First-principles data

When Cl-doped InP (F-43m, 6.1×10²⁰ cm⁻³, 3.12% of P sites substituted) (periodic array of neutral dopants, at the undoped r2SCAN+rVV10 lattice, site symmetry m, no spin-orbit coupling) is calculated with LAK on r2SCAN geometries (remark: not checked against measurements; the host is distorted throughout the cell; one dopant per cell can't show mixed charge states), the free carriers per dopant in the host bands is 0.00.